Calculated properties

pristine NiAl (110) facet, W atom (in F5W; bonded to 5 F, and to Ni of the surface) of reacted WF6 (split into F5W (on Al and Ni) and F (on Al)), coverage 1.08 per nm² / r2SCAN ΔSCF on r2SCAN+rVV10 geometries (remark: not checked against measurements; other products may be lower; less sure for a transition metal in a compound) / ΔEB(W 4f7/2) relative to W bound to 6 F in WF6(g), with the adsorbate-free work function φ added to the Fermi-referenced EB: -7.53 eV / initial-state W 4f7/2 binding energy shift (vs. W bound to 6 F in gaseous WF6, work function of the adsorbate-free surface added): -2.94 eV / core-hole relaxation component of the tungsten 4f7/2 binding energy shift relative to W bonded to 6 F in an isolated WF6 molecule, vacuum-aligned by adding the work function of the adsorbate-free slab: -4.59 eV
loss of one H atom from adsorbed CH2COH to the Rh(111) surface, leaving CHCOH* and H* / optB88-vdW//rev-vdW-DF2 (remark: the same calculation in rev-vdW-DF2 missed its lab check) / forward barrier Ea,fwd, referenced to the adsorbed reactant: 0.35 eV
(111) surface of germanium with every outermost atom terminated by a single hydrogen atom, etch step (*Ge)3GeF + HF(g) + H2O(g) → (*Ge)2GeF2 + *GeH + H2O(g) (HF breaking the Ge-Ge back bond, with H2O as the proton's relay), 1.25 nm² cell / transition-state theory on RPBE//r2SCAN+rVV10 (remark: r2SCAN+rVV10 missed its lab check on barriers) / log₁₀[k(25 °C)/s⁻¹] for reaction from the adsorbed complex: -30.4 / log₁₀[k(250 °C)/s⁻¹] for reaction from the adsorbed complex: -12.6 / log₁₀[k(600 °C)/s⁻¹] for reaction from the adsorbed complex: -3.0
F-terminated α-Al2O3(0001) (15.3 F/nm²), reaction AlBr* + F* + HBr(g) → AlBr2* + HF(g) at a top Al atom (originally bonded to 3 O and 3 F), 1.37 nm² cell / HSE06-D3(BJ)//r2SCAN+rVV10 (remark: not checked against measurements; a state may be metastable) / reaction energy of the ligand's uptake: 1.49 eV
Cl(ads) on the Si-terminated (111) face of NiSi2, 2.0 Cl atoms/nm², most stable site / RPBE on rescaled rev-vdW-DF2 geometries (remark: the same calculation in rev-vdW-DF2 missed its lab check on pure metals) / adsorption energy (Cl taken from gaseous HCl minus ½ H2, negative if exothermic): -0.97 eV
a-SiO2 (4.1 OH/nm²), reaction O-H* + RuO4 → O-RuO3(OH)* at a full inhibitor layer of octylphosphonic acid (bound by OctPO3H2 + OH* → PC8H18O3* + H2O; 4.1 per nm²), less one molecule per cell,, 1.45 nm² cell, gas at 10 Pa / transition-state theory on optB88-vdW//r2SCAN+rVV10 (remark: not checked against measurements; an unconfirmed saddle; one patch of a glass that a learned potential made; the product can fall back, so it assumes a further step that takes 1 s; the reference layer relaxed to a lower form; the slab has a lower form; with estimated vibrations) / lg(r_net / s⁻¹) per site, competing pathways excluded, T = 150 °C: -21.2 / lg(r_net / s⁻¹) per site, competing pathways excluded, T = 250 °C: -19.5 / lg(r_net / s⁻¹) per site, competing pathways excluded, T = 350 °C: -18.3
the reaction SiH2OC(CF3)(CHC(CF3)(O))* → hfac* + SiH2* on Cu(111), hfac: hexafluoroacetylacetonate / harmonic transition-state theory on optB88-vdW//rev-vdW-DF2 (remark: the same calculation in rev-vdW-DF2 missed its lab check on barriers) / log10 k_fwd (s⁻¹) at 200 °C: 6.3 / log10 k_fwd (s⁻¹) at 300 °C: 7.4 / log10 k_fwd (s⁻¹) at 400 °C: 8.2 / log10 of the reverse rate constant in s⁻¹ at 300 °C, per site at unit coverages: 12.2
the reaction N2H4* → 2 NH2* on Mo(110) precovered with 10.7 O per nm², 1.12 nm² cell / rev-vdW-DF2 (remark: this method missed its lab check on clean surfaces' barriers; the layer has a lower arrangement that the search missed; any barrier to entering the layer is left out) / ETS relative to the gas-phase reactant: -1.07 eV
Mo–Tl pair (neutral atoms, isolated), lowest electronic state found, head-on collision, by centre-of-mass energy / scalar-relativistic CCSD(T) (remark: not checked against measurements; lacks spin-orbit coupling, which matters here) / minimum internuclear distance at a collision energy of 1 eV: 2.251 angstrom / minimum internuclear distance at a collision energy of 3 eV: 2.086 angstrom / minimum internuclear distance at a collision energy of 10 eV: 1.829 angstrom / minimum internuclear distance at a collision energy of 30 eV: 1.561 angstrom / minimum internuclear distance at a collision energy of 100 eV: 1.250 angstrom
amorphous In-Ga-Zn oxide (In:Ga:Zn = 3:1:2), In atom (bonded to 6 O; 2.60 Å from the defect) at interstitial H (charge -1; as a hydroxyl; nearest metals Zn at 2.2 Å, In at 2.4 Å, In at 2.6 Å, In at 2.7 Å and Ga at 3.0 Å) / LAK on r2SCAN geometries (remark: such values missed their lab check, which had only other elements; a learned potential made the glass; metals trap two of the electrons, and in HSE06 such forms are almost never as stable as charge +1) / nuclear quadrupole interaction constant C_Q(¹¹⁵In): -216 MHz
protonolysis reaction MoO2F2(g) + CH3OH(g) → MoO2(CH3O)F(g) + HF(g) / ωB97X-D3(BJ) / Mo–F interatomic distance for the bond that reacts in the first reactant: 1.84 angstrom / Mo-F Mayer BO (reacting bond, reactant 1): 0.82 / Hirshfeld atomic charge on molybdenum in reactant 1: 1.10 e / second reactant's reacting H–O bond length: 0.96 angstrom / Mayer bond order of the reacting H-O bond in the second reactant: 0.98
reaction Ru(C6H6)(chd)* + O* → Ru(chd)* + cyclo[CH(O)CHCHCHCHCH]* on Ru(0001), chd: 1,3-cyclohexadiene / r2SCAN+rVV10//rev-vdW-DF2 (remark: the same calculation in rev-vdW-DF2 missed its lab check; the path may rise further; only an estimate, as no saddle converged) / ΔE‡ from the separately adsorbed reactants: 1.29 eV
cubic Al3Lu (Pm-3m), vacant Lu site / r2SCAN (remark: this method missed its lab check on diffusion in compounds) / defect formation energy (effective), E_f^eff, for the on-stoichiometry crystal at 300 °C: 1.31 eV
diamond cubic Si, Ge-vacancy complex, net spin 0 μB at charge +2 and 1 μB at charge +1 / HSE06 (remark: such barriers missed their lab check, and real ones can be far lower) / activation barrier for capture of an electron at charge +2, Marcus model: 1.60 eV / hole capture barrier Eb (classical, CCD, initial charge state q = +1): 0.01 eV / Marcus hole-capture barrier, q = +1: 0.01 eV
H–Sr pair (neutral atoms, isolated), lowest electronic state found, head-on collision, by centre-of-mass energy / scalar-relativistic Hartree-Fock (remark: not checked against measurements) / minimum internuclear distance at a collision energy of 1000 eV: 0.1774 angstrom / minimum internuclear distance at a collision energy of 3000 eV: 0.0933 angstrom
amorphous In-Zn oxide (In:Zn = 5:1), O atom (bonded to 4 In at 2.07 to 2.33 Å), defect-free, quenched sample 2 / r2SCAN with semicore states (remark: such values missed their lab check; a learned potential made the glass) / ¹⁷O C_Q: 3.10 MHz
cation-codoped polar orthorhombic ZrO2 containing Sc (12.5% of cation sites) and Ta (12.5% of cation sites), stress-free, one quasi-random Zr24Sc4Ta4O64 cell / r2SCAN / mean static dielectric constant at fixed strain: 26.3 / long-axis (a) static dielectric constant, strain-clamped: 22.3 / static dielectric constant along b at fixed strain: 28.6 / static dielectric constant parallel to the polarization axis c at constant strain: 28.0
0.9 HF per nm² adsorbed on hydroxylated wurtzite ZnO(0001) with 5.6 bridging OH per nm², 1.08 nm² cell / HSE06//r2SCAN+rVV10 (remark: a rebuilt layer, which a real surface needn't reach; the polar slab has an unscreened field) / valence band edge of the slab, referenced to the vacuum level: -6.05 eV / absolute conduction band edge energy of the slab (vacuum scale): -3.12 eV
chlorinated monoclinic HfO2(-111), with 2.3 terminal Cl and 6.9 bridging Cl per nm², MoCl5 adsorbed, 1.31 nm² cell / transition-state theory on optB88-vdW//r2SCAN+rVV10 (remark: not checked against measurements; includes the strain of a crowded layer) / activation energy for molecular desorption from the Arrhenius equation at 250 °C: 0.56 eV / log10 of the rate coefficient for molecular desorption in s⁻¹ at 150 °C: 10.5 / log10 of the rate coefficient for molecular desorption in s⁻¹ at 250 °C: 11.8 / log10 of the rate coefficient for molecular desorption in s⁻¹ at 350 °C: 12.6
gaseous SiCp⁻, singlet, rearranged, anion of: (cyclopentadienyl)silicon / PBE0-D3(BJ)//ωB97X-D3(BJ) (remark: a ground state's spin is unsure) / electronic energy difference (triplet minus singlet): 0.05 eV
V_N in the a-HfO2/TiN(001) stack (two TiN(001) electrodes, O excess of 5.2 nm⁻²), 4.3 Å inside the electrode from interface 1, at a site bonded to 6 Ti, 8.6×10¹³ per cm² / r2SCAN (remark: one site in one model; includes another atom's leaving its site; includes a wider rearrangement of the stack; not checked against measurements) / E^f at EF of the metal electrode, vs. N2 molecules: 2.39 eV
gas-phase dissociation ScCl2(OiPr) → ScCl(OiPr) + Cl / r2SCAN-D4//ωB97X-D3(BJ) (remark: not checked against measurements) / energy required to break the bond at T = 0 K: 5.30 eV
gas-phase dissociative ionization e⁻ + Ir(C5Me5)(CO) → Ir(CO) + C5Me5⁺ + 2 e⁻ / PBE0-D3(BJ)//ωB97X-D3(BJ) (remark: not checked against measurements; a ground state's spin is unsure) / thermochemical threshold Eth(0 K): 10.00 eV
monoclinic ZrO2, Rh substitutional on Zr, net spin 0 μB at charge -1 and 1 μB at charge -2 / HSE06 (remark: one charge is never the lowest (negative U); such energies were too low in their lab check) / vertical luminescence energy for conduction-band electron capture, initial defect charge -1: 0.06 eV / vertical photoionisation energy for electron release from charge state -2: 2.64 eV